monoclinic HfO2, complex of hafnium-site aluminum and hafnium-site tungsten (Al_Hf–W_Hf), charge -2, spin 3/2, about C1 symmetry, nucleus: Hf with 7 O at 2.02 to 2.27 Å, 3.36 Å from the atom with the most spin / PBEsol on HSE06 geometries / atomic spin population (Voronoi partitioning): 0.020 electrons